compound  symmetry  system  functional  remark  (0/-) acceptor level above the valence band [eV]  (0/-) acceptor level below the conduction band [eV]
monoclinic HfO$_{2}$  P2$_{1}$/c  iridium incorporated on the hafnium sublattice, net magnetization 1 μB (q = 0), 0 μB (q = -1)  HISS  this method missed its lab check  3.11  3.47